[ωB97M-V/SMD//B3LYP-D4] aqueous silicon–hydrogen bond oxidation in the SiH(SiH3)2–H cluster model of Si with HO2⁻ as the oxidant, multistep oxidation in 1 M etchant with 6 extra explicit solvent waters (remark: this method missed its lab check): relative Gibbs energy of the pre-reactive complex (25 °C, separated reactants as zero) = 21.9 kJ/mol, ΔG_TS1 relative to the sum of the isolated reactants (Si–O bond making, T = 25 °C) = 37.2 kJ/mol, free energy of the adduct intermediate relative to the isolated reactants at 25 °C = 24.4 kJ/mol, ΔG‡ of TS2 measured from the separated reactants at 25 °C (H–O formation with Si–H and O–O scission) = 87.7 kJ/mol, relative free energy of the product complex (PC) at 25 °C, with the sum of the isolated reactants set to zero = -405.9 kJ/mol